a-Ti₀.₆Si₀.₂La₀.₁₄Hf₀.₀₆O₁.₉₃ by r2SCAN+rVV10 (remark: a learned potential made the glass) → electronic dielectric constant 4.46, static dielectric constant 20.3
a-O₀.₆₆₆₇Hf₀.₁₆₆₇Si₀.₁₆₆₇, Ce(Si) center by HSE (remark: this method failed its lab check; a learned potential made the glass; the carrier often lies away from the defect) → standard deviation over sites of the transition level above valence band (+1/0) 0.16 eV